DFT results

Q: What does GGA-PBE give for alpha-nickel sulphide?
A: The lattice parameter a is 3.451 Å, the lattice parameter c is 5.190 Å, the theoretical density is 5.631 g/cm3, the mean distance to the closest neighbouring atom is 2.378 Å, the smallest first-neighbour distance of sulfur is 2.378 Å and the longest S–X distance (X = first-shell neighbor) is 2.378 Å.
Measurements on it find a = 3.43, c = 5.33 Å (B8, high-temperature modification) and a density of 5.5 g/cm³ (NiAs type).